Computed values

At the LDA level, InGaSn2 (space group P4/mmm) (remark: doubtful: it relaxed to a cell whose proportions differ from the given one's by over 8%) shows a volume of 23 Å³/atom. According to SG4, trigonal Al$_3$B$_3$As$_4$Sb$_2$ (space group P3m1) (+1.5% biaxial strain in the (0001) plane) has a theoretical band gap of 0.0 eV. According to CHGNet 0.3.0 (machine-learned potential), rhombohedral OsNaO$_3$ (space group R$\bar{3}$c) has a volume of 11 Å³/atom. According to PBEsol, CoSi (space group Pnma) (+2.4% biaxial strain in the (001) plane) has a lowest optical phonon at the zone centre (negative if imaginary) of 147.4 cm⁻¹. At the PET-MAD-S 1.6 (machine-learned potential) level, rhombohedral PtPdCl$_6$ (space group R$\bar{3}$) shows an elastic constant C44 of 13.73 GPa, a Poisson's ratio (Hill average) of 0.338, a longitudinal speed of sound in a polycrystal of 3.632 km/s, a transverse speed of sound in a polycrystal of 1.795 km/s and an elastic Debye temperature of 216.4 K. Experimentally, unstrained SrHfO3 (cubic perovskite, Pm-3m) has a band gap of 6.1 eV. At the mTASK level, tetragonal perovskite strontium hafnate (-1.5% biaxial strain in the (110) plane) shows a theoretical band gap of 5.7 eV. At the LDA level, tetragonal In$_2$AuSrGe (space group I4mm) (+0.5% uniaxial strain along [110]) shows a volume of 23 Å³/atom. At the vdW-DF3-opt2 level, tetragonal HfZnSb (space group P4/nmm) shows a theoretical band gap of 0.0 eV. At the PBEsol level, Mo3W5 (space group I-4m2) shows a bulk modulus of 308 GPa. According to SevenNet-l3i5+D3(BJ) (machine-learned potential), trigonal Al$_2$Mg$_2$Se$_5$ (space group P$\bar{3}$m1) has a formation energy of -1.0 eV/atom. In the lab, V2O5 (Pmmn) shows a formation enthalpy of -373 kcal/mol (298 K). According to OFR2, α-vanadia (space group Pmmn) (remark: doubtful: it includes the strain energy of another functional's geometry) has a formation energy of -2.4 eV/atom. At the PET-OMat-S (machine-learned potential) level, NiCo2SiGe (space group P-6m2) (remark: without LO-TO splitting) shows a highest zone-center phonon of 457 cm-1. According to SG4, tetragonal PbBaF$_4$ (space group P4/mmm) has a lowest optical phonon at the zone centre (negative if imaginary) of 46.49 cm⁻¹, a mean electronic relative permittivity of 2.840, a long-wavelength refractive index (mean over directions) of 1.685 and a birefringence (extraordinary less ordinary index) of -0.022. At the optPBE-vdW level, Pt8NiAg (space group P2/m) shows a density of states within about 0.4 eV of the Fermi level of 1.417 states/eV per atom, a spin polarisation near the Fermi level of -11.48 %, a largest spin moment on one atom of 0.746 μB and an energy of mixing from Pt4Ni and Pt4Ag in the R-3m structure of 26.79 meV/atom. At the HSE06 level, spinel cadmium indate (space group Fd$\bar{3}$m) (+2.4% biaxial strain in the (111) plane) shows a theoretical band gap of 2.3 eV. According to PBEsol, orthorhombic HgPt$_2$La$_2$ (space group Immm) has a lowest optical phonon at the zone centre (negative if imaginary) of 55.71 cm⁻¹. At the PET-OMat-S (machine-learned potential) level, hexagonal SnAu$_4$Lu (space group P6/mmm) shows a shear modulus (Hill average) of 10.30 GPa, a Young's modulus (Hill average) of 29.74 GPa, an elastic constant C11 of 137.3 GPa, an elastic constant C12 of 127.6 GPa, an elastic constant C13 of 54.62 GPa and an elastic constant C33 of 97.23 GPa. According to MACE-MPA-0 (machine-learned potential), hexagonal SnGaZr$_4$N$_2$ (space group P$\bar{6}$m2) has a bulk modulus of 153 GPa. According to MS-B86bl, tetragonal SnPtPd$_2$ (space group P4/mmm) has a density of states within about 0.2 eV of the Fermi level of 0.264 states/eV per atom and a mean Fermi velocity of 3.272 10⁵ m/s. According to N12, Rb2HfBr4I2 (space group C2/m) (-2.4% uniaxial strain along [010]) has a mean electronic relative permittivity of 3.488 and a long-wavelength refractive index (mean over directions) of 1.868. At the r2SCAN level, hexagonal AlPtSc (space group P$\bar{6}$2m) (on the lattice of ScPtGa) shows a mean distance to the nearest neighbour of 2.667 Å and a mean distance from the Al site to its 10 nearest neighbours of 2.877 Å. At the HISS+SOC level, hexagonal AuPtCa$_2$P$_2$ (space group P$\bar{6}$m2) (+1.5% biaxial strain in the (001) plane) shows a volume of 21 Å³/atom. According to HSE12s, Ac2SeSBr2 (space group P-4m2) (remark: doubtful: it includes the strain energy of another functional's geometry) has an energy of mixing from AcSBr and AcSeBr in the P4/nmm structure of 11.00 meV/atom. According to r2SCAN, tetragonal Ag$_4$PtPd$_4$ (space group I4/mmm) (-1% uniaxial strain along [001]) has a density of states within about 0.2 eV of the Fermi level of 0.457 states/eV per atom, an energy relative to the unstrained cell of 0.249 meV/atom and a uniaxial stress, positive in tension of -0.634 GPa.